Crystal	Symmetry	Case	Method	Remark	Result	experiment
Sc3Ru2In3	P31m	-	r²SCAN	-	density of states within about 0.4 eV of the Fermi energy 0.678 states/eV per atom	-
Lu2BiO2	I4/mmm	(101) surface, 7.2 Å film	r2SCAN+D3(BJ)-ATM	doubtful	electron work function 2.86 eV	-
Co1 Fe3 Ta2	P6₃/mmc, #194	(10-10) facet, slab thickness = 12.2 Å	HSE03	doubtful: it includes the strain energy of another functional's geometry	surface energy γ 2.55 J m-2	-
Ir1 Y5 Zn4	P4/mmm, #123	(110) facet, slab thickness = 9.9 Å	HSE	-	electron work function 3.47 eV	-
Fe3 Mg4 Nb4 Ni4 Ru1	P-43m, #215	-	BEEF-vdW	-	heat of formation -0.05 eV atom⁻¹	-
Bi1 In1 S2	C2/m, #12	(010) facet, slab thickness = 5.6 Å	r2SCAN+SOC	-	valence band maximum below the vacuum level 5.36 eV	-
wadsleyite (Mg2SiO4)	Imma	Mn substituting for Mg (site 1 of 3), 1 in 8	HSE	-	calculated maximum bandgap in the neighbourhood of the Fermi energy 4.395 eV; calculated HOMO-LUMO energy gap ΔEHL 4.395 eV; net spin magnetization integrated over the cell 5 μ_B; largest atomic spin magnetic moment 4.364 μ_B	undoped Mg2SiO4 (forsterite, Pnma): band gap 8.4 eV (single crystal)
S6 Sc5 Y1	C2/m, #12	neutral missing scandium atom (site 1 of 3), 36-atom supercell	r²SCAN	-	density of states within about 0.4 eV of the Fermi energy 0.483 states/eV per atom	-
Ba6 Mo1 O12 W1	R-3, #148	-	HSE	-	calculated energy gap 3.83 eV	-
Cu1 Pt1 Zr4	I422, #97	-	PET-MAD-S 1.6 (machine-learned potential)	-	bulk modulus B0 107 GPa	-
B1 Br3 Cl2 Sc4	C2/m, #12	(010) facet, slab thickness = 5.4 Å	HSE	-	electron work function 2.56 eV	-
Ga4 Hf3 N2 Ti9	Fmmm, #69	-	r²SCAN	-	cell volume per atom 15.7 Å³/atom	-
Mn1 N3 Sr1 Zr1	-	(110) thin film, thickness ≈ 9 Å, indices referred to the ordered cell, Pb substituted for the outermost Sr	GGA-PBEsol	doubtful	largest atomic spin magnetic moment 2.002 μ_B	-
Hf1 Si8 Ti2 Zr1	Pm, #6	neutral missing silicon atom (site 6 of 8), 24-atom supercell, referenced to the pure elements	r²SCAN	-	E_f 0.98 eV	-
Cu2NiO3	Pmmn	(100) surface, 5.9 Å film	HSE	not the ground state	net magnetic moment μ 0.67 μB per atom	-
Ni3Bi2Se2	C2/m	Pt substituting for Ni (site 1 of 3), 1 in 12	AM05	doubtful: it includes the strain energy of another functional's geometry	substitution energy E_sub -0.07 eV	-